Simulation summary

[GAM] hexagonal MnCoGe (P63/mmc), Au substituting for Co, 1 in 12 (remark: doubtful: it includes the strain energy of another functional's geometry): substitution energy = 1.6 eV
[SOGGA11-X] monoclinic ordered CdGeP0.5As1.5 (C2, no. 5), Sb substitutional on As (site 1 of 2), substitution level 1/12: calculated widest gap near the Fermi level = 2.186 eV, calculated gap between filled and empty levels = 2.186 eV